Simulation summary

bilayer of GaSe-type Ga2SSe (Se-Ga-Ga-S from the bottom) on PtSe2 in AbC CbbC stacking, sites lettered from the bottom, anions in capitals, strained to a common lattice by rev-vdW-DF2 (remark: not checked against measurements; sensitive to the choice of valence shells) => energy relative to AbC AccA stacking 77.58 meV per unit cell, interlayer spacing between the facing atomic planes 3.793 Å